Computed values

Q: What does DFT-PBE give for a Sb atom occupying a Te lattice site in BaCd2CTe (space group P3m1) (1 in 6) (remark: doubtful: the moment doesn't fit the electron count, so bands are partly filled on this k-mesh)?
A: The total spin magnetic moment of the cell is 0.555 Bohr magnetons and the maximum local spin moment is 0.062 Bohr magnetons.

Q: What does DFT-PBEsol give for Ga substituting for Zn (next to 3 S and 1 Te) in Zn2STe (space group R3m) (7.14% Ga)?
A: The total spin magnetic moment of the cell is 0.921 Bohr magnetons and the maximum local spin moment is 0.189 Bohr magnetons.

Task: estimate the SevenNet-0 (machine-learned potential) result for the (010) surface of Ta2VC3 (space group C2/c) (13.9 Å film).
Answer: E_surf 2.66 J/m2

Q: What does DFT (LDA) give for the (010) surface of TiGeSi (space group Fdd2) (6.4 Å film)?
A: The average distance from each atom to its closest neighbor is 2.572 Å, the slab thickness between the outermost nuclei is 4.503 Å and the shortest interatomic distance is 2.537 Å.